| formula | symmetry | theory | remark | result |
|---|---|---|---|---|
| Sn3S2Te4 | P3m1 | TM | - | DOS within ~0.2 eV of EF 0.265 states/eV per atom |
| C13H10N4O5 | C2 | HSE06+D3(BJ) | - | theoretical bandgap energy 2.87 eV |
| uranium dialuminide (UAl2) | Fd-3m | PET-OMat-S (machine-learned potential) | without LO-TO splitting | highest-frequency Γ mode without LO–TO splitting 424 cm^-1 |
| ordered WSe0.25Te1.75 | P3m1 | r²SCAN+rVV10 | doubtful | orientationally averaged effective hole mass (harmonic average) 1.280 m₀ |